Compound  Space group  System  Theory  Remark  Result
NiSi  Pnma  randomly placed Co atoms on Ni sites, 12.0 per 100 lattice sites, or 24% of the Ni sites  LDA on PBEsol geometries  -  density of states at the Fermi level 0.28 states/(eV atom)
intermediate of the gas-phase ligand exchange Co(acac)2 + BCl3 → Co(acac)Cl + BCl2OC(CH3)(CHC(CH3)(O))  -  quartet, with both the old and the new bonds; acac: acetylacetonate  PBE0-D3(BJ)//ωB97X-D3(BJ)  not checked against measurements  enthalpy at 298 K relative to the separated reactants -84.4 kJ/mol
HfF4(-111)  -  reaction HfH* + 3 F* → Hf vacancy + HfHF3(g) at a top Hf atom (originally bonded to 6 F), 1.78 nm² cell  RPBE//r²SCAN+rVV10  not checked against measurements  desorption energy of the etch product 1.46 eV
amorphous In-Ga-Zn oxide (In:Ga:Zn = 4:2:3)  -  In atom (with a share of the trapped electrons; neighbours O at 2.15, 2.17, 2.18, 2.22 and 2.38 Å; nearest metal In at 3.16 Å; 1.99 Å from the defect) at an O vacancy holding one H (charge -1; as H on metal; the missing O was bonded to 3 In and 1 Zn; nearest metals In at 2.0 Å, In at 2.0 Å, Zn at 2.3 Å, In at 2.7 Å and Zn at 3.2 Å)  r2SCAN  such values missed their lab check, which had only other elements; a learned potential made the glass; it may ionize in a larger cell; metals trap two of the electrons, and in HSE06 such forms are almost never as stable as charge +1  quadrupole coupling C_Q of ¹¹⁵In 182 MHz; field-gradient asymmetry η 0.42
bare β-Ga2O3(010)  -  ordered monolayer of the thiol C6H6S (R-SH → RS* + H*, R = phenyl, H* on a surface anion), 1.46 molecules per nm², 1 per cell  optB88-vdW on rev-vdW-DF2 geometries  not checked against measurements; the uncoated surface has a lower, rebuilt form  reaction energy per molecule (from the uncoated surface and the gas, negative if favourable) -3.00 eV
Y/Au(111) (single adatom)  -  -  transition-state theory on PBEsol with r²SCAN+rVV10's prefactor  the same calculation in r2SCAN+rVV10 missed its lab check on barriers; the prefactor is assumed, and may be tenfold off  rate per path of exchange with a surface atom (25 °C) 12000 s⁻¹; rate per path of exchange with a surface atom (100 °C) 570000 s⁻¹; rate per path of exchange with a surface atom (250 °C) 4.7e+07 s⁻¹; rate per path of exchange with a surface atom (400 °C) 5.4e+08 s⁻¹
In-Ga-Zn oxide (amorphous, 1:2:1 metal atomic ratio)  -  O atom (of a hydroxyl; neighbours In at 2.20 Å (which has 5 O), In at 2.20 Å (6 O), Ga at 2.29 Å (5 O); H at 0.994 Å; 0.99 Å from the defect) at interstitial H (charge -1; as a hydroxyl; nearest metals In at 2.6 Å, In at 2.6 Å, Ga at 2.7 Å, Ga at 2.8 Å and Ga at 3.0 Å)  LAK ΔSCF on r²SCAN geometries  a learned potential made the glass; metals trap two of the electrons, and in HSE06 such forms are almost never as stable as charge +1; includes a lasting rearrangement of the glass; without the cell's charged background, about 0.2 eV higher per unit of positive charge  core-level O 1s binding-energy shift (relative to its element's mean in the defect-free film) 0.95 eV
hexagonal La2O3  P-3m1  Y on La's site next to interstitial H, charge +1  r2SCAN  such values missed their lab check  initial-state O 1s binding-energy shift from the perfect crystal (one atom 1.7 Å from the defect's centre) 0.20 eV; initial-state O 1s binding-energy shift from the perfect crystal (one atom 1.9 Å from the defect's centre) 1.76 eV; initial-state O 1s binding-energy shift from the perfect crystal (one atom 2.2 Å from the defect's centre) 0.06 eV; initial-state O 1s binding-energy shift from the perfect crystal (one atom 2.7 Å from the defect's centre) 0.09 eV; initial-state O 1s binding-energy shift from the perfect crystal (mean over 2 atoms 2.9 Å from the defect's centre) 0.12 eV; initial-state O 1s binding-energy shift from the perfect crystal (one atom 3.4 Å from the defect's centre) 0.13 eV
gaseous SbHCl2  -  name: dichlorohydridoantimony  G0W0@ωB97X-D3(BJ)//ωB97X-D3(BJ)  -  binding energy of occupied level 1 (counted from the highest, with levels of like energy grouped) 10.3 eV
clean 2×1 Si(001) with all top-layer sites occupied by arsenic  -  reaction S (adatom) + As (top layer) → S (top layer) + As (adatom) (incorporation of an adatom), 2.36 nm² supercell  r²SCAN+rVV10  -  mean length of the S atom's bonds to the host (as an adatom) 2.26 Å
Si(111), with one OH on each top Si atom  -  O atom (in Cl2MoO2; bonded to Mo; accepting an H bond from O) of reacted MoO2Cl2 (split into Cl2MoO (on O) and O (on Si)), coverage 0.87 per nm²  HSE06 ΔSCF on r²SCAN+rVV10 geometries  not checked against measurements; an idealized termination; other products may be lower; less sure, as electrons probably drifted into a level that the hole pulls down  core-level O 1s binding-energy shift (relative to O bonded to Mo in gaseous MoO2Cl2) -3.31 eV
zincblende gallium(III) arsenide  F-43m, no. 216  diffusion of Ga-site Sc via Ga vacancies, path: the lowest for long-range travel, charge -3  PBEsol  a rival form or path lies close; the same calculation in r2SCAN missed its lab check  migration volume (positive if pressure raises the barrier) -1.1 Å³; slope of the migration barrier with tensile biaxial strain in the (001) plane (minimum over orientations) -32 meV/%; slope of the migration barrier with tensile biaxial strain in the (001) plane (maximum over orientations) 62 meV/%; slope of the migration barrier with tensile strain under uniaxial stress along [110] (minimum over orientations) -25 meV/%; slope of the migration barrier with tensile strain under uniaxial stress along [110] (maximum over orientations) 65 meV/%